DFT results

Hf6GaBi2 (10-10) surface [P-62m], 13.1 Å thick film by TASK → density of states within about 0.2 eV of the Fermi energy 0.697 states/eV per atom
SrAu3 (11-20) surface [R-3m], 9.3 Å thick film by LDA → density of states within about 0.2 eV of the Fermi energy 0.292 states/eV per atom
VW8Mo4 [R-3m], (10-11) surface, 11.4 Å film by r2SCAN+SOC → density of states within about 0.2 eV of the Fermi energy 0.634 states/eV per atom
ordered W0.75Mo0.25 (100) surface [P4/nmm], 9.4 Å thick film by BEEF-vdW → density of states within about 0.2 eV of the Fermi energy 1.074 states/eV per atom
CeCu2Si2 (100) surface [I4/mmm], 6.0 Å thick film by PBEsol → density of states within about 0.2 eV of the Fermi energy 2.342 states/eV per atom
IrPtSn4 (101) surface [P4/mmm], 14.8 Å thick film by r2SCAN+rVV10 → density of states within about 0.2 eV of the Fermi energy 0.266 states/eV per atom
Cu2MoCl6 [R-3] by PBEsol+SOC → density of states within about 0.2 eV of the Fermi energy 0.477 states/eV per atom, largest on-site spin moment 1.761 Bohr magnetons, largest orbital moment magnitude on any atom 0.065 Bohr magnetons
Nb2NiAl3 (10-10) surface [P63/mmc], 4.4 Å thick film by SOGGA → density of states within about 0.2 eV of the Fermi energy 0.915 states/eV per atom